Pu2SOF2 in P-4m2 was studied in BEEF-vdW (remark: doubtful), where its electronic DOS in a window of about ±0.4 eV centered on the Fermi energy equals 1.305 states/eV per atom and its spin polarisation of the electronic states near the Fermi level equals 100 %.
A substitutional S impurity at the N site (S_{N}) (next to 1 C) in cobalt dicyanamide in Pnnm (substitution level 1/24) was studied in HSE06, where its theoretical largest eigenvalue gap in the neighborhood of the Fermi level equals 2.372 eV, its theoretical HOMO-LUMO energy gap ΔEHL equals 2.372 eV, its M_tot per cell equals 5 μ_B and its highest spin magnetic moment among all atomic sites equals 1.578 μ_B.
Within r2SCAN+D3(BJ), an atomically thin sheet of cadmium bromide in R-3m (1L) is found to have an average electron effective mass of 0.38 m₀.
Within vdW-DF-cx, Rb2NbCl4Br2 in I4/mmm is found to have a theoretical band gap of 0.0 eV.